DFT results

Formula & Symmetry & Theory & Result \\
\hline
Sr8As5P & I-4 & r²SCAN+rVV10 & field gradient Vzz (P) 1.87 ×10²¹ V/m²; field gradient's asymmetry (P) 0.00 \\
CaLaCrMoO$_6$ & Pc & r²SCAN+U & electrons per atom (filled shells, La 5d) 1.2; band centre from the valence band top (filled shells, La 5d) -4.36 eV; electrons per atom (filled shells, La 4f) 0.2; band centre from the valence band top (filled shells, La 4f) -3.23 eV; electrons per atom (filled shells, Cr 3d) 4.1; band centre from the valence band top (filled shells, Cr 3d) -2.96 eV \\
ordered Mg$_{0.5}$Cd$_{0.5}$S & Pmn2$_1$ & r2SCAN meta-GGA & gap slope with pressure 30.0 meV/GPa; theoretical gap slope with log volume -1.59 eV; theoretical least direct gap slope with log volume -1.25 eV; hydrostatic bulk modulus 53.0 GPa \\
Fr$_2$TiF$_6$ & P-3m1 & r²SCAN+U & field gradient Vzz (Fr) 5.40 ×10²¹ V/m²; field gradient's asymmetry (Fr) 0.00; field gradient Vzz (Ti) 1.17 ×10²¹ V/m²; field gradient's asymmetry (Ti) 0.00; quadrupole coupling size (Ti) 6.98 MHz; highest NQR line (Ti) 1.50 MHz \\
Cs2SbCl6 & I41/amd & r²SCAN+rVV10 & electrons per atom (filled shells, Cs 5p) 6.0; band centre from the Fermi level (filled shells, Cs 5p) -7.65 eV; electrons per atom (filled shells, Sb 5s) 1.4; band centre from the Fermi level (filled shells, Sb 5s) -8.47 eV; electrons per atom (filled shells, Sb 5p) 2.1; electrons per atom (filled shells, Cl 3p) 5.5 \\
YVIr$_2$Sb$_2$ & Pmn2$_1$ & r2SCAN meta-GGA & distance to the next valence band 0.00 eV \\
CsLiAmO3 & Cmcm & r2SCAN meta-GGA & mean Bader charge (Cs) 0.83 e; mean Bader charge (Li) 0.87 e; mean Bader charge (Am) 2.20 e; mean Bader charge (O) -1.30 e \\
Rb$_2$GeTe$_3$O$_{12}$ & R-3m & r2SCAN meta-GGA & volume 13.9 Å³/atom \\